1. 3R-silver iron oxide: r2SCAN+U stabilisation of the most favourable collinear or non-collinear magnetic structure with respect to FM 12 meV per magnetic atom
2. tetragonal LaCo2Ge2 in I4/mmm, no. 139: DFT-r2SCAN stabilisation of the most favourable collinear or non-collinear magnetic structure with respect to FM 25 meV per magnetic atom